DFT results

At the r²SCAN shifted to the HSE06 gap level, triclinic barium oxalate in P-1 shows a refractive index at long wavelengths of 1.65, an electronic permittivity of 2.73, a refractive index at 589 nm of 1.67, a birefringence at long wavelengths of 0.297, a birefringence at 589 nm of 0.316 and a Abbe number of 52.
At the r²SCAN shifted to the HSE06 gap level, rhombohedral NaLiPd$_{2}$F$_{6}$ (sodium lithium palladium fluoride) in R3 shows a refractive index at long wavelengths of 1.73, an electronic permittivity of 3.00, a refractive index at 589 nm of 1.80, a birefringence at long wavelengths of 0.034, a birefringence at 589 nm of 0.044 and a Abbe number of 13.
At the r²SCAN shifted to the HSE06 gap level, CuPO4 in I-4 shows a refractive index at long wavelengths of 2.41, an electronic permittivity of 5.82, a refractive index at 589 nm of 3.31, a birefringence at long wavelengths of 0.487, a birefringence at 589 nm of 0.525 and an onset of direct absorption at 1 per μm of 2.27 eV.
At the r²SCAN+rVV10 shifted to the HSE06 gap level, monoclinic InTeF in P2$_{1}$/m shows a refractive index at long wavelengths of 2.60, an electronic permittivity of 6.75, a refractive index at 589 nm of 3.00, a birefringence at long wavelengths of 0.530, a birefringence at 589 nm of 0.967 and an onset of direct absorption at 1 per μm of 1.88 eV.
According to r²SCAN+rVV10 shifted to the HSE06 gap, Rb3AcBi2S6 in C2/m has a refractive index at long wavelengths of 2.48, an electronic permittivity of 6.14, a refractive index at 589 nm of 2.68, a birefringence at long wavelengths of 0.170, a birefringence at 589 nm of 0.231 and a Abbe number of 9.3.
According to r²SCAN shifted to the HSE06 gap, orthorhombic BaFeN$_{3}$ (barium iron nitride) in Cmcm has a refractive index at long wavelengths of 3.05, an electronic permittivity of 9.29, a refractive index at 589 nm of 4.01, a birefringence at long wavelengths of 0.785, a birefringence at 589 nm of 1.990 and an onset of direct absorption at 1 per μm of 1.77 eV.
According to r²SCAN+rVV10 shifted to the HSE06 gap, C14H14O5 in P-1 has a refractive index at long wavelengths of 1.83, an electronic permittivity of 3.36, a refractive index at 589 nm of 1.99, a birefringence at long wavelengths of 0.581, a birefringence at 589 nm of 0.899 and an onset of direct absorption at 1 per μm of 2.85 eV.
According to r²SCAN shifted to the HSE06 gap, Cs3LiTi7O16 in P1 has a refractive index at long wavelengths of 2.02, an electronic permittivity of 4.06, a refractive index at 589 nm of 2.07, a birefringence at long wavelengths of 0.164, a birefringence at 589 nm of 0.184 and a Abbe number of 27.
According to r²SCAN+rVV10 shifted to the HSE06 gap, CsCdScSe3 in P21/m has a refractive index at long wavelengths of 2.37, an electronic permittivity of 5.61, a refractive index at 589 nm of 2.56, a birefringence at long wavelengths of 0.183, a birefringence at 589 nm of 0.289 and an onset of direct absorption at 1 per μm of 2.93 eV.
At the r²SCAN+U shifted to the HSE06 gap level, cubic Mg$_{2}$CoO$_{4}$ (magnesium cobalt oxide) in Fd-3m shows a refractive index at long wavelengths of 2.21, an electronic permittivity of 4.90, a refractive index at 589 nm of 2.45, an onset of direct absorption at 1 per μm of 2.75 eV, a calculated onset above band gap of 0.17 eV and an onset of direct absorption at 10 per μm of 2.87 eV.
According to r²SCAN+rVV10 shifted to the HSE06 gap, Sr2SI2 in R-3m has a refractive index at long wavelengths of 1.97, an electronic permittivity of 3.88, a refractive index at 589 nm of 2.03, a birefringence at long wavelengths of 0.005, a birefringence at 589 nm of 0.006 and a Abbe number of 22.
At the r²SCAN shifted to the HSE06 gap+SOC level, orthorhombic silver tetraiodozincate in Pmn2$_{1}$ shows a refractive index at long wavelengths of 2.13, an electronic permittivity of 4.55, a refractive index at 589 nm of 2.23, a birefringence at long wavelengths of 0.034, a birefringence at 589 nm of 0.041 and a Abbe number of 15.
According to r²SCAN+rVV10 shifted to the HSE06 gap, monoclinic C$_{6}$H$_{6}$ClN$_{3}$ in P2$_{1}$/c has a refractive index at long wavelengths of 1.82, an electronic permittivity of 3.31, a refractive index at 589 nm of 1.88, a birefringence at long wavelengths of 0.520, a birefringence at 589 nm of 0.594 and a Abbe number of 18.
At the r²SCAN+rVV10 shifted to the HSE06 gap level, CuS2O5 in C2/c shows a refractive index at long wavelengths of 1.91, an electronic permittivity of 3.63, a refractive index at 589 nm of 2.01, a birefringence at long wavelengths of 0.210, a birefringence at 589 nm of 0.339 and a Abbe number of 8.1.
According to r²SCAN+rVV10 shifted to the HSE06 gap, monoclinic AgCdBr$_{3}$ (silver cadmium bromide) in P2$_{1}$/m has a refractive index at long wavelengths of 2.07, an electronic permittivity of 4.30, a refractive index at 589 nm of 2.15, a birefringence at long wavelengths of 0.033, a birefringence at 589 nm of 0.041 and a Abbe number of 19.
At the r²SCAN shifted to the HSE06 gap level, rhombohedral La$_{6}$AmO$_{12}$ (lanthanum americium oxide) in R-3 shows a refractive index at long wavelengths of 2.10, an electronic permittivity of 4.43, a refractive index at 589 nm of 2.27, a birefringence at long wavelengths of 0.068, a birefringence at 589 nm of 0.136 and an onset of direct absorption at 1 per μm of 2.18 eV.